We ran DFT-HSE06 on Nb_Al in a-Al–N (50 at.% Al and 50 at.% N) (remark: this method missed its lab check in oxides; a learned potential made the glass) and found that its standard deviation over sites of the vertical level above valence band (charge +2 to +1) is 0.46 eV, its standard deviation over sites of the vertical level above valence band (charge +1 to +2) is 0.19 eV, its standard deviation over sites of the vertical level above valence band (charge +1 to 0) is 0.19 eV, its standard deviation over sites of the vertical level above valence band (charge 0 to +1) is 0.12 eV and its standard deviation over sites of the vertical level above valence band (charge -1 to 0) is 0.39 eV.

When Nb on Ga's site in amorphous Ga2O3 is calculated with DFT-HSE06 (remark: this method missed its lab check; a learned potential made the glass), the standard deviation over sites of the vertical level above valence band (charge +1 to +2) is 0.38 eV and the standard deviation over sites of the vertical level above valence band (charge 0 to +1) is 0.71 eV.

When Pt_i in a-Hf–Si–O (16.7 at.% Hf, 16.7 at.% Si and 66.7 at.% O) is calculated with DFT-HSE06 (remark: this method missed its lab check; a learned potential made the glass; often inside a band), the standard deviation over sites of the vertical level above valence band (charge +2 to +3) is 0.08 eV.

When Zr on Hf's site in amorphous La2Hf2O7 is calculated with DFT-HSE06 (remark: this method missed its lab check; a learned potential made the glass), the standard deviation over sites of the vertical level above valence band (charge -1 to 0) is 0.23 eV.